PBEsol predicts that a (110) slab of indium(III) arsenide (InAs) (approximately 11 Å thick, with N on the outermost As sites) has a work function of 4.57 eV. LDA gives P substituting for S (next to 3 Hf) in a sheet of Hf2ZrS6 (1 in 18) a work function of 6.31 eV. PBEsol predicts that a (110) film of TiFeSb (about 8 Å thick, with Zn for the outermost Ti) has a work function of 4.25 eV. PBE predicts that a (0001) slab of potassium metal (K) (approximately 8 Å thick, with Na on the outermost K sites) has a work function of 2.66 eV.